{"formula": "RhCl3* dissociation to RhCl2* and Cl* on the Al/Rh-terminated RhAl(110) surface at a preadsorbed H coverage of 11.9 nm⁻²", "case": "1.01 nm² cell", "xc": "rev-vdW-DF2", "remark": "this method missed its lab check on clean surfaces' barriers", "difference in gas-referenced transition-state energy between the covered and clean surfaces (covered − clean) [eV]": 0.54}
{"formula": "diamond cubic silicon", "sg": "Fd-3m", "case": "substitutional Ni dopant, charge -1, 1 unpaired electron", "xc": "DFT (r2SCAN)", "remark": "rough, as its electronic state depends on the k-points", "distance between Ni and its 2 nearest Si neighbours [Å]": 2.22, "3rd to 4th shortest Ni–Si interatomic distance [Å]": 2.24}
{"formula": "bare Ge(111), with adatoms and rest atoms (2×2)", "case": "recoil ejection of Ge from the surface, kick along the outward normal to the Ge atom, which has 4 Ge-Ge bonds to the surface and is outermost, 1.66 nm² cell at 0 K, one trajectory after a recoil of 5.939 eV", "xc": "r2SCAN molecular dynamics", "peak retarding force on the recoiling germanium atom [eV/Å]": 2.82, "outward z-displacement of Ge at max. force [Å]": 0.83, "ejection angle from the surface normal as the Ge clears the surface [degrees]": 1, "lateral KE of the ejected Ge as it comes clear [eV]": 0.00, "kinetic energy Ek of the slab as the germanium atom comes free of the surface [eV]": 0.59, "maximum slab-atom displacement d_max as the Ge clears the surface [Å]": 0.71}
{"formula": "clean wurtzite ZnO(10-10)", "case": "surface Zn atom (bonded to 4 O, and to Ti of the adsorbate; 1.4 Å below the adsorbate-free surface's top heavy atom) beside the adsorbed product of the step Ti(OiPr)4 → Ti(OiPr)3* + OiPr*, coverage 0.75 per nm²", "xc": "HSE06 ΔSCF on r2SCAN+rVV10 geometries", "remark": "its lab check passed, but had no case like this; the product may have lower forms", "zinc 2p3/2 core-electron binding energy shift (ΔCEBE) from the same level in the substrate [eV]": 0.73}
{"formula": "4H-silicon carbide", "case": "Fe incorporated on the C sublattice, 4H polytype, quasi-cubic (k) C site, charge +1, 1 unpaired electron, Fe relaxed off the site, like an interstitial beside a vacancy, no free-carrier scattering, 1e20 defects/cm³, averaged over directions", "xc": "HSE06 (partly with r2SCAN force constants) + T-matrix and Boltzmann transport", "remark": "the same calculation in r2SCAN missed its lab check on dopants that give free carriers; the defect's scattering is probably a little low; leaves out scattering by the defect's spin or reorientation; may not be converged in the phonon mesh; from a small supercell, whose images affect the defect strongly", "decrease in the lattice contribution to the thermal conductivity at 300 K [%]": 67, "thermal resistivity increment ΔW (300 K) [m K/kW]": 4.3}
{"formula": "ceria (cerium dioxide)", "sg": "Fm-3m", "case": "Sc incorporated on the Ce sublattice, net spin 1 μB at charge 0 and 0 μB at charge -1", "xc": "r2SCAN + one-dimensional multiphonon theory with HSE06 coupling", "remark": "such values missed their lab check badly, and real capture can be far faster", "electron-capture cross section of the 0 charge state at 300 K, direct multiphonon process [cm²]": 7.2e-19}
{"formula": "restructured hexagonal La2O3(0001) surface, hydroxylated with OH groups, onto which 3.3 HCl per nm² have been adsorbed", "case": "1.20 nm² cell", "xc": "HSE06//r2SCAN+rVV10", "remark": "a rebuilt layer, which a real surface needn't reach", "lowest unoccupied state in the upper half of the slab, referenced to the vacuum level [eV]": -1.63}
{"formula": "amorphous In-Ga-O with In:Ga = 1:2", "case": "O atom (of those within 4 Å) whose 1s level changes most at an O vacancy holding two H (charge 0)", "xc": "LAK ΔSCF on r2SCAN geometries", "remark": "not checked against measurements; a learned potential made the glass; some sites include a lasting rearrangement of the glass", "average O 1s chemical shift from the mean oxygen binding energy in the defect-free film (8 sites) [eV]": -0.26, "lowest of 8 site-resolved oxygen 1s binding-energy shifts, with the oxygen mean in the defect-free film taken as zero [eV]": -0.99, "O 1s binding energy minus its mean over O atoms in the defect-free film, highest of 8 sites [eV]": 0.58, "1σ spread of the O 1s core-level binding-energy shift over 8 sites [eV]": 0.48}
{"formula": "amorphous SiO2 surface with an F coverage of 4.1 nm⁻²", "case": "ligand transfer F* + B(CH3)3 → CH3* + BF(CH3)2, which hands CH3 to a top Si atom (originally bonded to 3 O and 1 F), 1.45 nm² cell", "xc": "r2SCAN+rVV10", "remark": "one patch of a glass that a learned potential made; the surface is metastable, as it has a lower form", "C-Si separation at the saddle point (bond formed in the reaction) [Å]": 2.27, "B-F separation at the saddle point (bond formed in the reaction) [Å]": 1.71, "interatomic B-C distance in the activated complex (bond cleaved by the reaction) [Å]": 1.68, "interatomic F-Si distance in the activated complex (bond cleaved by the reaction) [Å]": 1.72, "lower bound on the imaginary frequency of the transition state [1/cm]": 195}
{"formula": "Sn adatom on Cu(110)", "xc": "transition-state theory on PBEsol with r2SCAN+rVV10's prefactor", "remark": "the same calculation in r2SCAN+rVV10 missed its lab check on barriers", "surface-diffusion hop rate per path, lowest-barrier direction, 25 °C [s⁻¹]": 6.2e+07, "surface-diffusion hop rate per path, lowest-barrier direction, 100 °C [s⁻¹]": 4.8e+08, "surface-diffusion hop rate per path, lowest-barrier direction, 250 °C [s⁻¹]": 5e+09, "surface-diffusion hop rate per path, lowest-barrier direction, 400 °C [s⁻¹]": 1.8e+10}
{"formula": "wurtzite aluminum nitride", "case": "Si incorporated on the Al sublattice complexed with Si incorporated on the Al sublattice, charge 0, atom: Si with 3 N at 1.79 to 1.80 Å and 2 Al at 2.40 to 2.41 Å, part of the defect", "xc": "HSE06 ΔSCF on r2SCAN geometries", "remark": "such values missed their lab check; the frozen core may make Si's shifts 10 to 20% too large", "Si 2p core-level binding energy shift relative to substitutional Si on the Al site in charge state +1 [eV]": -2.43}
{"formula": "AlH3Cl* on Al-terminated NiAl(100)", "xc": "rev-vdW-DF2", "adsorption-induced work function change at a coverage of one adsorbate per 1.0 nm² [eV]": 0.83, "highest unscaled harmonic adsorbate frequency ω_max [1/cm]": 1555}
{"formula": "rhombohedral LAO", "sg": "R-3c", "case": "Fe incorporated on the Al sublattice", "xc": "DFT (r2SCAN)", "unpaired-spin count for q = +2": 3, "unpaired-spin count for q = 0": 5, "unpaired-spin count for q = -1": 4, "m_loc(Fe), q = +2, PAW-sphere projection [μ_B]": 2.54, "m_loc(Fe), q = 0, PAW-sphere projection [μ_B]": 4.10, "m_loc(Fe), q = -1, PAW-sphere projection [μ_B]": 3.59}
{"formula": "uncovered amorphous InGaZnO4 surface", "case": "recoil ejection of Ga from the surface, kick along the outward normal to the Ga atom, which has 4 Ga-O bonds to the surface and lies 1.28 Å below the highest atom, 1.16 nm² cell at 0 K, one trajectory after a recoil of 14.85 eV", "xc": "r2SCAN molecular dynamics", "remark": "a learned potential made the glass", "PE gain (t = 77.22 fs) [eV]": 9.21, "PE gain (t = 94.13 fs) [eV]": 10.44, "PE gain (t = 109.13 fs) [eV]": 11.30, "PE gain (t = 130.13 fs) [eV]": 11.31}
{"formula": "ordered Hf0.5Zr0.5O2", "sg": "Pc", "case": "H interstitial complexed with Y incorporated on the Zr sublattice, net spin 1 μB at charge -1 and 0 μB at charge -2, in a metastable form at charge -1", "xc": "DD-r2SCAN + one-dimensional multiphonon theory with HSE06 coupling", "remark": "one charge is never the lowest (negative U); the host also self-traps holes; depends on where the coupling is taken; such values missed their lab check badly, and real capture can be far faster", "hole trapping cross-section at 300 K, direct multiphonon mechanism, trap charge -2 before capture [cm²]": 2.5e-15}
{"formula": "silicon-rich a-SiN:H ([H] = 13 at.%, cell composition Si52N56H16)", "case": "one triplet O2 molecule, at one cell's lowest site, centred 2.46 Å from the nearest atom of the undisturbed glass, closest contact O to H 2.47 Å", "xc": "r2SCAN on r2SCAN+rVV10 geometries", "remark": "not checked against measurements; the glass is a bond-switching model; the search can miss sites where the gas takes an electron or reacts", "dissolution energy (referenced to the free gas, negative if favorable) [eV]": 0.11}
{"formula": "hafnon (hafnium silicate)", "case": "Ti incorporated on the Hf sublattice complexed with F incorporated on the O sublattice, charge 0, spin 1/2, about Cs symmetry, nucleus: Ti with 7 O at 2.01 to 2.33 Å, part of the defect and with the most spin", "xc": "r2SCAN on HSE06 geometries", "remark": "not checked against measurements; the sign means little, as η is near 1", "⁴⁷Ti quadrupolar coupling constant [MHz]": -35.6}
{"formula": "B3 aluminum phosphide", "case": "In incorporated on the Al sublattice, neutral", "xc": "PBEsol (partly with r2SCAN force constants) + T-matrix", "remark": "not checked against measurements", "first (lowest) phonon-scattering resonance frequency, from phase shifts, whether sharp or broad [THz]": 2.3}
{"formula": "monoclinic hafnia", "case": "Ta incorporated on the Hf sublattice complexed with Sn incorporated on the Hf sublattice, net spin 0 μB at charge +1 and 1 μB at charge 0, in a metastable form at charge 0", "xc": "DD-r2SCAN", "remark": "one charge is never the lowest (negative U); such values missed their lab check", "photoluminescence linewidth at 0 K for recombination of a conduction-band electron with the defect in charge state +1 [eV]": 0.51}
{"formula": "Zn2SnO4 (P4122) containing 7.7×10²⁰ cm⁻³ substitutional Al on Zn sites (3.12% site fraction)", "case": "periodic array of neutral dopants, site beside 6 O, at the undoped r2SCAN lattice, no spin-orbit coupling", "xc": "TASK on r2SCAN geometries", "remark": "not checked against measurements", "doping-induced valence band edge shift (aligned at the host cores) [eV]": -0.019, "band-unfolding weight of the VBM state [%]": 89, "atom-projected weight of Al at the valence band edge EV [%]": 0.0, "energy shift of the bottom of the conduction band on doping, with the cores of the host atoms lined up [eV]": -0.070, "retained spectral weight at the conduction band minimum (CBM) [%]": 100, "Al character of the CBM [%]": 0.4}
{"formula": "amorphous Ga-Zn-O with Ga:Zn = 1:5", "case": "Ga atom (bonded to 4 O at 1.80 to 1.89 Å) (the lower in coupling of 2 such), defect-free, quenched sample 3", "xc": "r2SCAN with semicore states", "remark": "such values missed their lab check; a learned potential made the glass", "⁷¹Ga quadrupolar coupling constant C_Q [MHz]": -16.0}
{"formula": "Ni(Me-amd)2 adsorbed on Ni/Si-terminated NiSi(111) precovered with 5.2 Cl per nm²", "case": "1.54 nm² cell, Me-amd: N,N'-dimethylacetamidinate", "xc": "optB88-vdW//rev-vdW-DF2", "remark": "the same calculation in rev-vdW-DF2 missed its lab check on clean surfaces; the layer rearranges into a higher form than its reference, and a lower one may exist; the search may have missed a lower arrangement of the layer", "energy of adsorption (negative = exothermic) [eV]": -4.04, "coverage-induced change in adsorption energy from the clean surface (positive if weaker) [eV]": 0.92}
{"formula": "gaseous C2HF3", "case": "name: trifluoroethylene", "xc": "binary-encounter-Bethe (BEB) theory on G0W0 levels//ωB97X-D3(BJ)", "remark": "not checked against measurements", "total electron-impact ionization cross section at 12 eV [Å²]": 0.119, "total electron-impact ionization cross section at 15 eV [Å²]": 0.362, "total electron-impact ionization cross section at 20 eV [Å²]": 1.17, "total electron-impact ionization cross section at 30 eV [Å²]": 3.31, "total electron-impact ionization cross section at 50 eV [Å²]": 5.71, "total electron-impact ionization cross section at 70 eV [Å²]": 6.70}
{"formula": "zinc-blende GaP", "sg": "F-43m", "case": "vacancy of Ga next to interstitial H, charge -2, atom: P with 1 H at 1.42 Å and 3 Ga at 2.36 Å, 1.4 Å from the defect", "xc": "r2SCAN ΔSCF", "remark": "such values missed their lab check, which had only other elements; one k-point can split like atoms by about 0.3 eV", "P 2p core-level shift relative to the perfect crystal [eV]": -0.14, "initial-state P 2p binding-energy shift with respect to the pristine crystal [eV]": -0.35, "screening contribution to the P 2p binding-energy shift with respect to the pristine crystal [eV]": 0.21}
{"formula": "beta-gallium(III) oxide", "case": "H interstitial complexed with C incorporated on the O sublattice, on the O site with 3 Ga neighbours at a mean 1.91 Å, net spin 0 μB at charge +1 and 1 μB at charge 0, in a metastable form at charge +1", "xc": "DFT (r2SCAN)", "remark": "a lower electronic state was found; one charge is never the lowest (negative U); one vibration describes it poorly; the host also self-traps holes; such barriers missed their lab check, and real ones can be far lower", "Eb,p (classical, CC diagram, q = 0 before capture) [eV]": 0.10}
{"formula": "a Ga vacancy near the interface of pseudomorphic Al0.25Ga0.75N on GaN(0001)", "case": "3.5 Å into the Al0.25Ga0.75N from interface 2, the N face, (000-1), of GaN against Al0.25Ga0.75N, at a site bonded to 4 N", "xc": "DFT (r2SCAN)", "remark": "one site in one model; the same calculation in HSE06 missed its lab check", "Et − Ev (0/-1), GaN [eV]": 0.88, "Et − Ev (-1/-2), GaN [eV]": 1.25, "Et − Ev (-2/-3), GaN [eV]": 1.63}
{"formula": "free-standing (001) slab of antipolar orthorhombic (Pbca) ZrO2 with 6 cation layers", "case": "indexed on a 10.1 × 5.3 × 5.1 Å cell, at -3% biaxial strain, bare", "xc": "r2SCAN+rVV10", "remark": "not checked against measurements; it may have no barrier to the lower form; only metastable", "surface excess stress parallel to the cell edge of length 5.11 Å (positive values indicate tension) [N/m]": 3.52, "surface stress component perpendicular to the 5.11 Å axis (positive in tension) [N/m]": 3.20, "surface shear stress magnitude along the 5.11 Å cell vector [N/m]": 0.01}
{"formula": "molybdenum (Mo)", "sg": "Im-3m", "case": "Hf randomly substituted for Mo, 3.0 per 100 lattice sites", "xc": "DFT (PBEsol)", "root mean square deviation (RMSD) of atomic positions from the lattice sites [Å]": 0.03, "largest principal strain against the equal-volume perfect lattice in any cell, good to 2 points [%]": 0.1}
{"formula": "gas-phase dissociative ionization e⁻ + MnCp(CO)2(PH3) → MnCp(CO)(PH3)⁺ + CO + 2 e⁻", "xc": "r2SCAN-D4//ωB97X-D3(BJ)", "remark": "not checked against measurements; a ground state's spin is unsure", "thermodynamic threshold energy at 0 K [eV]": 9.09}
{"formula": "supported Sb_2 on the bare CoSi2(111) surface terminated by the Si-Co-Si trilayer", "case": "lowest heaped or upright form", "xc": "r2SCAN+rVV10", "minimum intra-cluster Sb-Sb bond length [Å]": 2.52, "closest contact with a surface Co atom [Å]": 2.44, "cluster charge by Bader (QTAIM) partitioning [e]": 0.13, "net Hirshfeld spin moment of the cluster [μ_B]": 0.0, "E_adh (vs. isolated cluster at its as-adsorbed geometry, positive if bound) [eV]": 1.76}
{"formula": "tantalum (Ta)", "sg": "P42/mnm", "case": "Be solute", "xc": "DFT (r2SCAN)", "remark": "this method missed its lab check", "activation energy for interstitial diffusion at equilibrium, referenced to the most stable site [eV]": 1.90}
{"formula": "a-InGaZnO (In:Ga:Zn = 3:1:1)", "case": "Ga atom (bonded to 4 O at 1.81 to 1.95 Å), defect-free, quenched sample 6", "xc": "LAK on r2SCAN geometries", "remark": "such values missed their lab check; a learned potential made the glass", "⁷¹Ga quadrupolar coupling constant C_Q [MHz]": 23.2}